Simulation summary

[HISS] Si_C defect near the polar-face SiO2/4H-SiC interface, 3.0 Å into 4H-SiC from interface 2 (C face, (000-1), 4H-SiC/SiO2), site bonded to 4 Si (remark: one site in one model; includes a wider rearrangement of the stack; the same calculation in HSE06 missed its lab check): transition level above valence band of 4H-SiC (+2/+1) = 0.05 eV